| crystal | case | functional | remark | result |
|---|---|---|---|---|
| clean (10-10)-oriented GaN surface | N atom (bonded to N and O) of intact adsorbed N2O, coverage 1.01 per nm² | PBEsol ΔSCF on r²SCAN+rVV10 geometries | its lab check passed, but had no case like this; less sure, as electrons probably drifted into a level that the hole pulls down | BE(N 1s) relative to E_vac of the surface prior to adsorption (single-line experimental calibration) 405.44 eV; ΔBE(N 1s) vs. the substrate peak 3.36 eV |
| ZnO, layered hexagonal, buckling suppressed by constraint, Cd dopant on 8.33% of cation sites | clamped to the wurtzite phase's (0001) plane at +3% biaxial strain, one quasi-random Zn44Cd4O48 cell | HSE06 on r²SCAN+rVV10 geometries | this method missed its lab check | computed energy gap (counting any defect levels) 2.63 eV |
| amorphous multicomponent oxide with In, Ga and Zn cations in a mole ratio of 1:4:1 | O atom (bonded to 1 In and 2 Ga; 3.85 Å from the defect) at an O vacancy holding one H (charge -1; as H on metal; the missing O was bonded to 1 In and 2 Ga; nearest metals In at 1.8 Å, Ga at 1.8 Å, Ga at 2.4 Å, Ga at 3.2 Å and Ga at 3.3 Å) | HSE06 on r²SCAN geometries | such values missed their lab check; a learned potential made the glass; metals trap two of the electrons, and in HSE06 such forms are almost never as stable as charge +1 | ¹⁷O quadrupolar coupling constant C_Q 5.46 MHz |
| N2H4(ads) on Mo(110) with an initial EtCp coverage of 2.3 per nm² | 1.75 nm² cell | optB88-vdW//rev-vdW-DF2 | the same calculation in rev-vdW-DF2 missed its lab check on clean surfaces | adsorption energy (negative values indicate binding) -0.96 eV |